Simulation summary

[DD-PBE0 on HSE06 geometries] 4H-SiC, O–Mg defect pair (O(C)–Mg(Si)), 4H polytype, charge -1, spin 1/2, on the hexagonal site of C and the quasi-cubic site of Si, about Cs symmetry, nucleus: Si with 3 C at 1.84 Å, with the most spin: local spin population from Voronoi analysis = 0.339 electrons
[HSE06 hybrid DFT] V_C near the interface of SiO2 on the 4H polytype of SiC, (1-100) face, 5.6 Å into the 4H-SiC from interface 2, at a site bonded to 4 Si (remark: one site in one model; this method missed its lab check): isotropic part of the 29Si hyperfine tensor at the atom with the largest spin, charge state -1 = -313.7 MHz
[r2SCAN on r2SCAN+rVV10 geometries] a-SiOₓ (x = 1.75, Si40O70 model), one triplet O2 molecule (remark: not checked against measurements; the glass is a bond-switching model; the search can miss sites where the gas takes an electron or reacts): median of ETS − E_gas for permeation over 5 cells (TS: highest point of the easiest path through the glass, gas: free-gas reference state) = 0.95 eV, activation energy for diffusion, from the most stable site to the top of the easiest path through the glass (median of 5 cells) = 1.06 eV
[PBEsol on HSE06 geometries] cubic diamond (C), Ga on a lattice site, charge +1, spin 1, about C3v symmetry, nucleus: C with 4 C at 1.52 to 1.55 Å, 2.34 Å from the atom with the most spin, mean of 3 alike (remark: probably depends on the cell's size): isotropic ¹³C hyperfine coupling constant = 3.83 MHz, ¹³C anisotropic hyperfine parameter b (A∥ = a + 2b) = 1.75 MHz, local spin population from Voronoi analysis = 0.026 electrons
[B3LYP-D4/C-PCM with no outer waters] aqueous [Cu(NH2OH)3(H2O)3]²⁺, octahedral, doublet, ligand bound by 1 O on N and 2 amine N, protonated at O on N ×2 and amine N; ligand, in any protonation state: hydroxylamine: bond length from Cu to the ligand's O on N = 2.022 Å, Cu–N(amine) bond length = 2.037 angstrom, shortest Cu–O(water) distance = 2.079 angstrom, longest Cu–O(aqua) distance = 2.414 angstrom
[r2SCAN meta-GGA] amorphous Ga-Zn oxide (Ga:Zn = 1:5), 12 O atoms (those within 4 Å of the defect) at an O vacancy holding one H (charge -1; as H on metal; the missing O was bonded to 5 Zn; nearest metals Zn at 2.0 Å, Zn at 2.0 Å, Zn at 2.2 Å, Zn at 2.4 Å and Zn at 2.5 Å) (remark: not checked against measurements; a learned potential made the glass; it may ionize in a larger cell; metals trap two of the electrons, and in HSE06 such forms are almost never as stable as charge +1; without the cell's charged background, about 0.2 eV higher per unit of positive charge): average initial-state O 1s core-level binding energy shift relative to the same atoms in the defect-free structure = -0.05 eV
[PBEsol ΔSCF on r2SCAN+rVV10 geometries] hydroxylated anatase TiO2(001), with 4.7 terminal OH per nm², surface Ti atom (bonded to 5 O, and to Cl of the adsorbate; 1.6 Å below the adsorbate-free surface's top heavy atom; one of 2 alike) beside intact adsorbed Si(nPr)Cl3, coverage 0.78 per nm² (remark: its lab check passed, but had no case like this; the real surface's full reconstruction is left out; its calibration, in a metal, may not carry over; less sure for a transition metal in a compound): BE(Ti 2p3/2) relative to E_vac of the surface prior to adsorption (single-line experimental calibration) = 462.97 eV
[r2SCAN on an unrelaxed geometry taken from a crystal] gaseous Fe2(hmds)2(NHtBu)2, from the crystal with space group P21/c, 2 formula units per primitive cell, an ordered model of a disordered crystal (remark: the crystal's bond lengths may be wrong, to judge by measurements): energy of the S = 4 state relative to the broken-symmetry S = 0 state = 45 kJ/mol, energy of the broken-symmetry S = 1 state relative to the broken-symmetry S = 0 state = 93.0 kJ/mol, energy of the S = 3 state relative to the broken-symmetry S = 0 state = 102 kJ/mol, energy of the S = 2 state relative to the broken-symmetry S = 0 state = 142 kJ/mol, energy of the S = 5 state relative to the broken-symmetry S = 0 state = 387 kJ/mol, energy of the S = 0 state relative to the broken-symmetry S = 0 state = 424 kJ/mol
[TASK on r2SCAN geometries] cubic In2O3 (space group Ia-3) in which As replaces 3.12% of the In atoms (9.5×10²⁰ cm⁻³), periodic array of neutral dopants, site beside 6 O, at the undoped r2SCAN lattice, site symmetry 1, no spin-orbit coupling (remark: not checked against measurements; another form is close in energy, and other methods may prefer it): doping-induced valence band edge shift (aligned at the host cores) = 0.006 eV, Bloch spectral weight of the VB edge = 91 %, As character of the VBM = 0.1 %
[r2SCAN ΔSCF on r2SCAN+rVV10 geometries] clean (0001) surface of β-Si3N4, C atom (in C8H19N2Si; bonded to N and 3 C; one of 2 alike) of reacted SiH2(NHtBu)2 (split into C8H19N2Si (on N and Si), H (on Si) and 2 × H (on N)), coverage 0.67 per nm² (remark: not checked against measurements; the surface is metastable, as it has a lower form; other products may be lower): core-level C 1s binding-energy shift (relative to C bonded to N and 3 C in gaseous SiH2(NHtBu)2) = 0.10 eV, initial-state part of the C 1s shift (relative to C bonded to N and 3 C in gaseous SiH2(NHtBu)2) = 1.17 eV, final-state (screening) part of the C 1s shift (relative to C bonded to N and 3 C in gaseous SiH2(NHtBu)2) = -1.07 eV
[RPBE//rev-vdW-DF2] SiH2Cl2* → SiH2Cl* + Cl* on Co/Si-terminated CoSi(100) with 3.2 Me-amd per nm², 1.56 nm² cell, Me-amd: N,N'-dimethylacetamidinate (remark: the layer has a lower arrangement that the search missed; it binds differently on the clean surface; the clean surface's cell may differ in width): transition-state destabilisation relative to the clean surface, both energies referenced to the gas (positive = less stable) = 2.48 eV
[CCSD(T)//ωB97X-D3(BJ)] GaCl(NC4H8)⁺ + Cl + 2e⁻ channel in electron ionization of gaseous GaCl2(NC4H8), ligand: pyrrolidino (remark: not checked against measurements): reaction threshold energy from thermochemistry at 0 K = 11.43 eV
[r2SCAN ΔSCF on r2SCAN+rVV10 geometries] aminated (001) surface of monoclinic HfO2 with 3.8 bridging NH2 and 3.8 bridging OH groups per nm², N atom (in C8H25N4Sn; bonded to H, 2 C and Sn; donating an H bond to O) of reacted Sn(NMe2)4 (turned into C8H25N4Sn (with H from the slab, on Hf and N)), coverage 0.95 per nm² (remark: not checked against measurements; the surface is metastable, as it has a lower form; other products may be lower): N 1s binding energy shift with respect to N bound to 2 C and one Sn in gas-phase TDMASn = 0.98 eV, initial-state term of the nitrogen 1s core-level shift (CLS), taking nitrogen bonded to 2 C and Sn in an isolated Sn[N(CH₃)₂]₄ molecule as zero = 1.72 eV, final-state contribution to the N 1s core-level shift vs. N bonded to 2 C and Sn in gas-phase Sn(NMe2)4 = -0.74 eV
[HSE06 hybrid DFT] interstitial H near the interface of amorphous Al2O3 on ZnO(11-20), 1.9 Å into the amorphous Al2O3 from interface 1, bonded to 1 O at charge +1, bonded to 1 Al at charge -1 (remark: one site in one model; this method missed its lab check): effective U for charge state 0 = -3.74 eV
[r2SCAN meta-GGA] cubic Sc2O3 [Ia-3], vacancy of O next to interstitial H, charge 0, C1 symmetry (remark: the H fills the vacancy): average distance between the defect H atom and 2 neighboring Sc atoms = 2.105 angstrom, net μ_spin = 1 μB
[r2SCAN ΔSCF on r2SCAN+rVV10 geometries] dried amorphous SiO2, with strained, exposed Si and 1.4 free OH per nm², C atom (bonded to 2 H and 2 C) of intact adsorbed (3-aminopropyl)triethoxysilane, coverage 0.69 per nm² (remark: its lab check passed, but had no case like this; one small patch, and a learned potential made the glass; the surface is metastable, as it has a lower form): BE(C 1s) relative to E_vac of the surface prior to adsorption (single-line experimental calibration) = 291.04 eV
[optB88-vdW//rev-vdW-DF2] cyclic CH2CH2CHCHCH2CHCHCH adsorbed on the Ir(100) surface (remark: the same calculation in rev-vdW-DF2 missed its lab check): E_form using CH4 gas and H2 gas as references = 5.36 eV
[HSE06 hybrid DFT] AlN, Mg–Ca defect pair (Mg(Al)–Ca(Al)), charge -1, spin 1/2, about Cs symmetry, nucleus: Al with 4 N at 1.89 Å, 4.15 Å from the atom with the most spin, mean of 2 alike (remark: the isotropic part lacks core polarization): smallest-magnitude principal component of A(²⁷Al) = 0.21 MHz, intermediate-magnitude principal value of the ²⁷Al hyperfine tensor = 0.30 MHz, largest-magnitude principal value of the ²⁷Al hyperfine tensor = 1.01 MHz
[LAK on r2SCAN geometries] non-crystalline In-Ga oxide of metal composition In:Ga = 1:5, In atom (bonded to 5 O; 3.68 Å from the defect) at an O vacancy holding one H (charge -1; as H on metal; the missing O was bonded to 3 Ga; nearest metals Ga at 1.8 Å, Ga at 1.8 Å, Ga at 2.0 Å, Ga at 3.3 Å and Ga at 3.6 Å) (remark: such values missed their lab check, which had only other elements; a learned potential made the glass; metals trap two of the electrons, and in HSE06 such forms are almost never as stable as charge +1): C_Q(¹¹⁵In) = -273 MHz
[r2SCAN+rVV10 with HSE06 band edges] ZnTe [F-43m], interstitial Ag (remark: a lower state may be missing; the guest may have taken a host atom's site): minimum stable charge state = -1 e
[r2SCAN ΔSCF] non-crystalline In-Zn oxide of metal composition In:Zn = 1:5, nearest metal to an H on metal at an O vacancy holding two H (charge +2) (remark: not checked against measurements; a learned potential made the glass; some sites include a lasting rearrangement of the glass): 1σ of the Zn 2p CLS (N = 5 sites with Zn as that atom) = 0.11 eV
[r2SCAN meta-GGA] InAlP2 [P-4m2], Sb on Al's site: number of unpaired electrons in the +2 charge state = 0.0, number of unpaired electrons in the +1 charge state = 1, number of unpaired electrons in the 0 charge state = 0.0, number of unpaired electrons in the -1 charge state = 1, on-site magnetic moment of Sb in the +1 charge state, integrated over the PAW sphere = 0.09 μB, on-site magnetic moment of Sb in the -1 charge state, integrated over the PAW sphere = 0.21 μB
[PBEsol on r2SCAN geometries] Cr interstitial in a-InGaZnO4, charge +3, mean over cells (remark: not checked against measurements; a learned potential made the glass; an electronic state is unsure): migration energy barrier to a distance of 10 Å, referenced to the lowest site = 2.88 eV
[HSE06 ΔSCF on r2SCAN+rVV10 geometries] OH-terminated m-ZrO2(-111) (4.5 bridging OH nm⁻²), F atom (bonded to S; one of 5 alike) of intact adsorbed SF6, coverage 0.75 per nm² (remark: not checked against measurements; less sure, as electrons probably drifted into a level that the hole pulls down): F 1s core-level shift (CLS) from the line of F bound to S in gas-phase SF6 = -0.90 eV